Calculated properties

Calculations on rhombohedral InGaTi5Sb7 (R3m, no. 160) with DFT-r2SCAN yield a density of states within about 0.4 eV of the Fermi level of 0.568 states/eV per atom, a spin polarisation near the Fermi level of -3.87 % and a largest spin moment on one atom of 1.215 μB.
With optPBE-vdW, we obtain for Au2ZnIn3 (Pn-3m) a density of states within about 0.4 eV of the Fermi level of 0.371 states/eV per atom.
Calculations on hexagonal Ag9InSn2 (P-6m2, no. 187) with DFT-r2SCAN yield a density of states within about 0.4 eV of the Fermi level of 0.282 states/eV per atom.
With DFT-r2SCAN, we obtain for orthorhombic Mn5Ir (Cmmm, no. 65) a density of states within about 0.4 eV of the Fermi level of 0.642 states/eV per atom, a shear modulus (Hill average) of 71.45 GPa, a Young's modulus (Hill average) of 174.9 GPa, a largest spin moment on one atom of 3.857 μB, a Poisson's ratio (Hill average) of 0.224 and a longitudinal speed of sound in a polycrystal of 4.692 km/s.